Q: What does transition-state theory on r2SCAN+rVV10 give for the reaction Ru(tmm)(CO)3 → Ru(tmm)(CO)2* + CO* (Ru(tmm)(CO)3 = tricarbonyl(trimethylenemethane)ruthenium) at a full inhibitor layer of aniline (bound by aniline → C6H6N* + ½ H2; 3.7 per nm²) on bare Cu(110) surface (1.08 nm² cell, gas at 10 Pa) (remark: not checked against measurements; from a constrained structure, not a true saddle; the product can fall back, so it assumes a further step that takes 1 s; with estimated vibrations)?
A: The log10 of the net rate per site in s⁻¹ at 150 °C, for this reaction in the absence of competing ones is -13.1, the log10 of the net rate per site in s⁻¹ at 250 °C, for this reaction in the absence of competing ones is -13.2 and the log10 of the net rate per site in s⁻¹ at 350 °C, for this reaction in the absence of competing ones is -13.3.

Q: What does transition-state theory on optB88-vdW//r2SCAN+rVV10 give for the reaction [C2H3O2]* + Ru(C6H6)(chd) → [C2H3O2]Ru(C6H6)* + chd (Ru(C6H6)(chd) = (benzene)(1,3-cyclohexadiene)ruthenium) at a full inhibitor layer of acetic acid (bound by AcOH → C2H3O2* + ½ H2; 5.6 per nm²) on clean TiN(100) surface (1.78 nm² cell, gas at 10 Pa) (remark: not checked against measurements; a spectator ligand has slipped on or left its metal; with estimated vibrations)?
A: The decadic logarithm of the rate constant for release of the gaseous product from the surface in s⁻¹ at 250 °C is 12.1.

Q: What does transition-state theory on r2SCAN+rVV10 give for the reaction Ru(dmpd)* + H2 → RuH* + Hdmpd on methylated amorphous SiO2 (a model of SiOCH), with 2.8 Si-CH3 and 1.4 OH per nm², carrying the product of O-H* + Ru(dmpd)2 → O-Ru(dmpd)* + Hdmpd (1.45 nm² cell, gas at 10 Pa) (remark: not checked against measurements; one patch of a glass that a learned potential made; the precursor's own reaction is doubtful; the slab may have a lower form)?
A: The Arrhenius-form activation energy for release of the gaseous product from the surface at 250 °C is 3.46 eV, the log₁₀ of the Arrhenius prefactor for desorption of the gaseous reaction product, in s⁻¹, at 250 °C is 20.9 and the decadic logarithm of the rate constant for release of the gaseous product from the surface in s⁻¹ at 250 °C is -12.4.

Q: What does transition-state theory on HSE06-D3(BJ)//r2SCAN+rVV10 give for MoO2Cl2 adsorbed on a full inhibitor layer of (dimethylamino)trimethylsilane (bound by SiMe3(NMe2) + H* → SiC3H9* + C2H7N; 3.1 per nm²) on hydroxylated monoclinic HfO2(-111), with 2.3 terminal OH and 2.3 bridging OH per nm² (1.31 nm² cell, gas at 10 Pa) (remark: not checked against measurements; with estimated vibrations)?
A: The log10 of the equilibrium fractional coverage of the molecular (non-dissociated) precursor state at 400 °C, ignoring its reactions is -9.5.

Task: estimate the rev-vdW-DF2//r2SCAN+rVV10 result for the reaction Ta(NMe2)5 → Ta(NMe2)4* + NMe2* (Ta(NMe2)5 = pentakis(dimethylamido)tantalum) at a full inhibitor layer of bis(dimethylamino)dimethylsilane (bound by SiMe2(NMe2)2 → SiC6H17N2* + ½ H2; 1.9 per nm²), less one molecule per cell, on bare Ru(0001) surface (1.57 nm² cell) (remark: not checked against measurements; the inhibitors move aside, over an unknown barrier; the top may be a constrained point on the way into the layer).
Answer: transition-state energy referenced to the reactants at infinite separation 0.73 eV and shift of the transition-state energy by the inhibitor, inhibited less uninhibited surface, each at its best site 2.32 eV

Q: What does optB88-vdW//r2SCAN+rVV10 give for RuO4 adsorbed on tungsten (110) surface with an ordered (2×1) oxygen adlayer in three-fold hollows at half-monolayer coverage (1.13 nm² cell) (remark: not checked against measurements; a bond of the adsorbed molecule is much longer than in the gas; includes a rearrangement of the surface)?
A: The non-dissociative adsorption energy (negative if bound) is -6.54 eV.